HSE06 on r2SCAN geometries run on underdense amorphous InGaZnO₄ of density 5.53 g/cm³, O atom (bonded to 1 In, 1 Ga and 1 Zn at 1.82 to 2.15 Å), pristine, quenched model 1 (remark: such values missed their lab check; a learned potential made the glass) finished: C_Q(¹⁷O) = 5.33 MHz